Computed values

PET-OMat-S (machine-learned potential) predicts that trigonal MgZn2S3 (space group P3m1, #156) ((0001) biaxial strain, ε = +1%) has a total energy per atom referenced to zero strain of 1.665 meV atom⁻¹ and an average in-plane stress (σxx + σyy)/2 (tensile > 0) of 1.244 GPa.
LAK predicts that hexagonal silver monofluoride (space group P63/mmc, #194) ((0001) biaxial strain, ε = -1.2%) has a total energy per atom referenced to zero strain of 0.912 meV atom⁻¹ and an average in-plane stress (σxx + σyy)/2 (tensile > 0) of -0.645 GPa.
MACE-MPA-0 (machine-learned potential) predicts that trigonal TiTaGaC (space group P-3m1, #164) ((0001) biaxial strain, ε = -3%) has a total energy per atom referenced to zero strain of 28.60 meV atom⁻¹ and an average in-plane stress (σxx + σyy)/2 (tensile > 0) of -11.29 GPa.
DFT (r2SCAN) gives β-Sn (space group I41/amd) (-3.6% uniaxial strain along [100]) (remark: doubtful) a total energy per atom referenced to zero strain of 3.234 meV atom⁻¹.
PET-OMAD-S (machine-learned potential) gives orthorhombic Cs2AgAs (space group Cmcm, #63) ((001) plane strained biaxially by +4.5%, remaining dimensions unchanged) a total energy per atom referenced to zero strain of 16.54 meV atom⁻¹ and an average in-plane stress (σxx + σyy)/2 (tensile > 0) of 1.464 GPa.
PBEsol+U gives TiO2-II (space group Pbcn) (+2.4% uniaxial strain along [010]) a total energy per atom referenced to zero strain of 3.878 meV atom⁻¹ and a uniaxial stress (+ tensile, − compressive) of 5.138 GPa.
r2SCAN+D3(BJ)-ATM gives trigonal Hf2PtS5Se (space group P3m1, #156) ([1-100] axis strained uniaxially by -1%) a total energy per atom referenced to zero strain of 1.039 meV atom⁻¹ and a uniaxial stress (+ tensile, − compressive) of -1.523 GPa.
r2SCAN+D3(BJ) predicts that monoclinic HfSnS2Se2 (space group Cm, #8) ([001] axis strained uniaxially by -1.5%) has a total energy per atom referenced to zero strain of 1.633 meV atom⁻¹ and a uniaxial stress (+ tensile, − compressive) of -1.470 GPa.